Calculated properties

Compound; Symmetry; Case; Theory; Remark; Result; experiment
tetragonal GaInAu2S4; I-4, tetragonal; -; HLE17; -; conduction-band effective mass 0.11 m_0; -
rhombohedral In3C2; R-3m, rhombohedral; -; HSE06; -; calculated electronic band gap 0.00 eV; -
orthorhombic Sb2Se3; Pnma; -1% uniaxial strain along [001]; B3PW91; -; calculated electronic band gap 1.90 eV; unstrained Sb2Se3 (Pnma): band gap = 1.2 eV (300 K)
tetragonal ZnNiV2Ti2; I-4m2, tetragonal; -; r2SCAN; doubtful: the cell and its end members may not have kept one structure; mixing energy relative to Ti4NiZn and V4NiZn in the P4/mmm structure 88.19 meV per atom; -